formula  system  functional  remark  result
low-density amorphous structure of InGaZnO4 at 5.53 grams per cubic centimetre  O atom (bonded to 1 In, 1 Ga and 2 Zn; 3.23 Å from the defect) at an O vacancy holding one H (charge +1; as H on metal; the missing O was bonded to 2 In, 1 Ga and 1 Zn; nearest metals Ga at 1.8 Å, In at 2.2 Å, In at 2.6 Å, Zn at 3.6 Å and Zn at 3.7 Å)  r²SCAN  such values missed their lab check; a learned potential made the glass; includes a lasting rearrangement of the glass  ¹⁷O quadrupole coupling constant (C_Q) -3.60 MHz; EFG asymmetry parameter η 0.72
the gas-phase ion-pair formation e⁻ + TaF4(NCO) → TaF3(NCO)⁺ + F⁻ + e⁻  -  PBE0-D3(BJ)//ωB97X-D3(BJ)  not checked against measurements  thermodynamic threshold energy at 0 K 9.74 eV